First-principles data

1. ordered Hf₁.₅Ti₀.₅N [Amm2]: r2SCAN+DMFT at 600 K share of the density of states projected onto magnetic ions at the poorer gap edge in dynamical mean-field theory (0 if there is no gap or a wide band sets it) 0.00 %
2. VCrAl4 [P6422], no spin: r2SCAN V/N 14.3 A^3/atom
3. Y₆O₈(O₂) [C2/m]: r2SCAN calculated energy gap 4.28 eV
4. PbMgCd₄O₂(OH)₆F₄ [Pm]: derived from G0W0 from HSE06 one-shot GW bandgap correction ΔEg on top of HSE06 1.22 eV